DFT results

[HSE06] Pb2RuBiO6 [P21/c, No. 14] (remark: not the ground state): largest spin moment on one atom = 1.800 μB
[rev-vdW-DF2] NbW3Mo [Fmm2, No. 42], (010) face, 6.7 Å film (remark: doubtful: it includes the strain energy of another functional's geometry): surface energy = 3.45 J/m2
[GGA-PBEsol] Ga4AlSb5 [I-4m2], neutral Al vacancy, 50-atom cell: theoretical gap between filled and empty levels = 0.000 eV
[MS2] CaBiO2I [I4mm], In substituting for Ca, 1 in 5: net spin moment of the cell = 1 μB, largest spin moment on one atom = 0.390 μB
[PET-OMat-S (machine-learned potential)] Zr4CoPt [I422, No. 97] (remark: without LO-TO splitting): highest zone-center phonon = 195 cm-1
[r²SCAN] Sc4CrCuC4 [Cm]: volume = 13.7 Å³/atom
[PET-OMAD-S+D3(BJ) (machine-learned potential)] AlIn5Sb6 [P31m, No. 157]: shear modulus (Hill average) = 19.39 GPa, Young's modulus (Hill average) = 51.21 GPa, highest zone-centre vibration of the computed cell = 304.8 cm⁻¹, energy of mixing from InSb and AlSb in the P63mc structure = 1.020 meV/atom, Poisson's ratio (Hill average) = 0.321, Vickers hardness (empirical estimate) = 2.928 GPa
[GGA-PBEsol] BaPdAs [P-6m2, No. 187], (11-20) face, 10.8 Å film: density of states within about 0.2 eV of the Fermi level = 0.771 states/eV per atom
[PET-OMat-S (machine-learned potential)] Mo4As5P [Cm]: volume = 17.2 Å³/atom
[PET-MAD-S 1.6 (machine-learned potential)] NbCu2 [P6/mmm, No. 191], (10-11) face, 10.5 Å film: surface energy = 2.12 J/m2
[N12] Ti6CoCu [I4/mmm, No. 139], (100) face, 6.3 Å film: work function = 3.66 eV
[GGA-PBEsol] InHBr [C2/m, No. 12], (001) face, 8.9 Å film: ionization potential = 5.31 eV
[HSE06] B2NP [Pmc21, No. 26], (110) face, 7.5 Å film: electron affinity = 3.76 eV
[HSEsol] Rh2NiAl4 [R-3m, No. 166], (0001) face, 13.3 Å film: work function = 4.36 eV
[r²SCAN] AgGaSeTe [I212121, No. 24], Zn atom occupying a Ga lattice site (Zn_Ga), 1 in 8: lattice constant a = 6.043 Å, lattice constant b = 6.250 Å, lattice constant c = 11.69 Å, mean distance from the doped site to its 4 nearest neighbours = 2.544 Å, change in volume per atom = -0.372 %
[EAM (force field)] Pt4Ni5 [I4/mmm, No. 139] (remark: without LO-TO splitting): highest zone-center phonon = 250 cm-1
[LDA] Sc2Hf2N3 [C2/m], (001) surface, 10.8 Å film: work function = 2.40 eV
[r2SCAN+SOC] K2ZnGe2O6 [C2221, No. 20], Hg atom occupying a Zn lattice site (Hg_Zn), 1 in 4 (remark: doubtful: it includes the strain energy of another functional's geometry): substitution energy = 3.07 eV
[HSE06+D3] BiNO4 [Aem2]: theoretical band gap = 4.33 eV
[SevenNet-0 (machine-learned potential)] SrRh2SiAs [I4mm, No. 107]: lowest optical phonon at the zone centre (negative if imaginary) = 73.21 cm⁻¹
[GGA-PBEsol] Rh3Pt7 [C2/m, No. 12], (100) face, 13.7 Å film: surface energy = 2.49 J/m2
[SOGGA11] Ge6Si5C3 [Cm, No. 8], neutral C antisite on the Ge site (C_Ge) (site 3 of 6), 28-atom cell, from the pure elements (remark: doubtful: it includes the strain energy of another functional's geometry): formation energy = 1.49 eV
[GGA-PBEsol] monoclinic double perovskite MgLa2HfO6: bulk modulus = 149 GPa
[HSE06] SrPdSb [P63/mmc], neutral B interstitial, 24-atom cell, from the pure elements (remark: doubtful: it includes the strain energy of another functional's geometry): formation energy = 1.12 eV